When an interstitial hydrogen atom in scheelite-type yttrium orthovanadate (space group I4₁/a) is calculated with r²SCAN, the binding energy of one added H atom is -0.60 eV, the volume that one added H atom takes up is 3.7 Å³ and the change of the cell's net moment with one H atom added is 1 μB.
We ran r²SCAN on the (0 1 2) RuTi₃ surface (space group Immm) and found that its work function is 3.58 eV.
When the (0 0 1) AgPt₅Si surface (space group P4/mmm) is calculated with r²SCAN, the surface energy is 1.59 J/m².
When CuScGe (space group P6̄2m) is calculated with r2SCAN+rVV10, the net moment is 0.00 μB per atom.
We ran r2SCAN+rVV10 on BaO3 (space group Aea2) and found that its density is 4.69 g/cm³, its energy above competing phases is 111 meV/atom and its cohesive energy is 4.22 eV/atom.
We ran r²SCAN on an interstitial boron atom in Zr₄C₃N (space group R3̄m) and found that its binding energy of one added B atom is -3.09 eV, its volume that one added B atom takes up is 6.4 Å³ and its change of the cell's net moment with one B atom added is 0.00 μB.
When BiY₃S₆ (space group P2₁/m) is calculated with r2SCAN+rVV10, the net moment is 0.00 μB per atom.
When the (1 0 3) In₂Ca₄N surface (space group I4₁/amd) is calculated with r²SCAN, the surface energy is 0.90 J/m².